amorphous InGaZnO4, Ga atom (bonded to 4 O; 3.71 Å from the defect) at an O vacancy holding two H (charge +2; as one H on metal and a hydroxyl; the missing O was bonded to 2 Ga and 1 Zn; nearest metals Ga at 1.8 Å, Ga at 1.9 Å, Zn at 2.5 Å, Zn at 3.9 Å and Ga at 3.9 Å)
functional: LAK on r²SCAN geometries
remark: such values missed their lab check; a learned potential made the glass; the sign means little, as η is near 1
gallium-71 quadrupolar coupling C_Q: 12.7 MHz